Simulation summary

L11 PtCu (uniaxial [0001] strain of -2%) was studied in MEAM (force field), where its mean atomic volume equals 13.7 Å^3/atom.